First-principles data

We ran r2SCAN+rVV10 on the (001) surface of ZnInGaTe3S (P1) (ending in half a plane of Ga over Te, from the bulk band edges) and found that its valence band maximum below the vacuum level is 5.8 eV.
We ran HSE on the (100) GaAl3Sb4 surface (P-43m, no. 215) (terminated by a half layer of Al over 2 Sb, from the bulk band edges) and found that its valence band maximum below the vacuum level is 4.7 eV.
When the (110) half-Heusler TiNiSn surface (F-43m, no. 216) (terminated by TiNiSn over TiNiSn, from the bulk band edges) is calculated with r²SCAN, the valence band maximum below the vacuum level is 4.7 eV.
When the (001) YRuO4 surface (P21/c, no. 14) (terminated by O over Y, from the bulk band edges) is calculated with HSE, the valence band maximum below the vacuum level is 6.1 eV.
We ran HSE on the (100) Ba2HgS3 surface (Pnma, no. 62) (terminated by Ba over S, from the bulk band edges) and found that its valence band maximum below the vacuum level is 5.1 eV.
When the (010) Ba2In2O5 surface (Pmm2, no. 25) (terminated by a half layer of InO2 over Ba, from the bulk band edges) is calculated with HSE, the valence band maximum below the vacuum level is 5.9 eV.
When the (0001) surface of dolomite CaMg(CO3)2 (R-3) (ending in half a plane of Mg over CO3, from the bulk band edges) is calculated with HSE, the valence band maximum below the vacuum level is 7.8 eV.
We ran r2SCAN+U on the (100) Mg2NiTa2O8 surface (C2/c, no. 15) (terminated by a half layer of Ni over O, from the bulk band edges) and found that its valence band maximum below the vacuum level is 6.2 eV.
We ran r2SCAN+U on the (001) surface of Ca2CrSbO6 (P21/c) (ending in Ca2O2 over 2 O, from the bulk band edges) and found that its valence band maximum below the vacuum level is 3.8 eV.
We ran HSE on the (100) BaP8 surface (P-1, no. 2) (terminated by P over P, from the bulk band edges) and found that its valence band maximum below the vacuum level is 4.9 eV.
We ran HSE on the (01-12) Sr3CaMnO6 surface (R-3c, no. 167) (terminated by a half layer of SrCa over O, from the bulk band edges) and found that its valence band maximum below the vacuum level is 3.3 eV.
When the (112) BaLa2ZnS5 surface (I4/mcm, no. 140) (terminated by a half layer of Zn2S2 over S, from the bulk band edges) is calculated with HSE, the valence band maximum below the vacuum level is 6.0 eV.
We ran r2SCAN+U on the (100) surface of Mg6NiO8 (Fm-3m) (ending in O over Mg4O2, from the bulk band edges) and found that its valence band maximum below the vacuum level is 5.9 eV.
When the (211) Mg4P6ON12 surface (I-43m, no. 217) (terminated by a half layer of N over N, from the bulk band edges) is calculated with r²SCAN, the valence band maximum below the vacuum level is 6.6 eV.
When the (100) Y2HfO5 surface (Cmcm, no. 63) (terminated by Y2HfO5 over Y2HfO5, from the bulk band edges) is calculated with HSE, the valence band maximum below the vacuum level is 6.3 eV.
We ran r²SCAN on the (001) RuGa3 surface (P42/mnm, no. 136) (terminated by Ga over Ga, from the bulk band edges) and found that its valence band maximum below the vacuum level is 4.2 eV.
We ran r²SCAN on the (10-1) Ir3Si5 surface (P21/c, no. 14) (terminated by 4 Si over Ir, from the bulk band edges) and found that its valence band maximum below the vacuum level is 5.1 eV.
We ran r²SCAN on the (101) surface of Hf3TiO8 (I-42m) (ending in O over Hf, from the bulk band edges) and found that its valence band maximum below the vacuum level is 6.4 eV.
We ran HSE on the (001) SrVHTeO6 surface (P21/c, no. 14) (terminated by H over O (out of TeO), O, O, Te (out of TeO) and VO, from the bulk band edges) and found that its valence band maximum below the vacuum level is 7.8 eV.
We ran HSE on the (011) CuAlSeS surface (I212121, no. 24) (terminated by Se over Al, from the bulk band edges) and found that its valence band maximum below the vacuum level is 6.1 eV.
We ran HSE on the (111) CsZn2HP2O8 surface (Cmce, no. 64) (terminated by a half layer of Cs over 2 O, from the bulk band edges) and found that its valence band maximum below the vacuum level is 7.4 eV.
We ran HSE on the (0001) Mg3Ta6O11 surface (P-3m1, no. 164) (terminated by a half layer of Mg over Mg and 3 O, from the bulk band edges) and found that its valence band maximum below the vacuum level is 3.4 eV.
We ran HSE on the (0001) surface of MnPt3O8 (R-3m) (ending in 4 O over MnPt3, from the bulk band edges) and found that its valence band maximum below the vacuum level is 8.4 eV.
We ran HSE on the (011) surface of KLi2BO3 (Pnma) (ending in Li over K, from the bulk band edges) and found that its valence band maximum below the vacuum level is 5.0 eV.